{"formula": "YBi2O4F", "sg": "No. 123", "xc": "r²SCAN", "calculated direct gap Eg,dir with spin-orbit coupling included [eV]": 1.75}